Calculations on CB electrons in LaYCrN$_{4}$ (space group P2$_{1}$/m) with r2SCAN + spin-orbit coupling yield a Seebeck coefficient at 600 K (doping 1e+18 per cm³) of -688 μV/K, a Seebeck coefficient at 600 K (doping 1e+19 per cm³) of -490 μV/K, a Seebeck coefficient at 600 K (doping 1e+20 per cm³) of -292 μV/K and a Seebeck coefficient at 600 K (doping 1e+21 per cm³) of -104 μV/K.